Calculated properties

Compound	Symmetry	Functional	Result
tetragonal AgPdAuF6	P42nm	DFT (r2SCAN)	Bader partial charge averaged over Ag sites 0.94 e; Bader partial charge averaged over Pd sites 1.71 e; Bader partial charge averaged over Au sites 0.97 e; Bader partial charge averaged over F sites -0.60 e
monoclinic Sr2InPbP	P21/m	r2SCAN+rVV10	Bader partial charge averaged over Sr sites 1.42 e; Bader partial charge averaged over In sites 0.01 e; Bader partial charge averaged over Pb sites -1.17 e; Bader partial charge averaged over P sites -1.67 e